Simulation summary

When Ba4MgPu3O12 (C2/m, #12) is calculated with r²SCAN+U, the volume is 15.9 Å3/atom.

We ran r²SCAN on LuFe4Ge2 (P42/mnm) and found that its volume is 14.8 Å3/atom.

We ran r²SCAN on Pt9AgSn2 (P4/mmm) and found that its volume is 16.1 Å3/atom.

When NaP4N7 (Pmn2_1, #31) is calculated with r²SCAN, the volume is 11.5 Å3/atom.

When Ca5In2 (Ibam, #72) is calculated with r²SCAN, the volume is 33.2 Å3/atom.

We ran r²SCAN on TiNb5Co6 (Immm) and found that its volume is 14.4 Å3/atom.

We ran r²SCAN+U on LiPbCrO4 (Imma, #74) and found that its volume is 12.2 Å3/atom.

We ran r²SCAN+rVV10 on HoTeI (Pmmn, #59) and found that its volume is 37.4 Å3/atom.

We ran r²SCAN+U on K2CoCr4O14·2H2O (P-1, #2) and found that its volume is 13.4 Å3/atom.

When TiPdZn6 (Amm2, #38) is calculated with r²SCAN, the volume is 14.3 Å3/atom.

We ran r²SCAN+U on K2ScV3F12 (R-3m, #166) and found that its volume is 16.2 Å3/atom.

When Hf5FeSb3 (P-62m, #189) is calculated with r²SCAN, the volume is 20.2 Å3/atom.

We ran r²SCAN on Sc2Rh12P7 (P-6, #174) and found that its volume is 14.1 Å3/atom.

When CaAu8Al2 (C2/m, #12) is calculated with r²SCAN, the volume is 18.4 Å3/atom.

We ran r²SCAN on Ca2Ir2In3Al (Cm, #8) and found that its volume is 21.7 Å3/atom.

We ran r²SCAN on Y6In3Al (P2_1/m, #11) and found that its volume is 27.2 Å3/atom.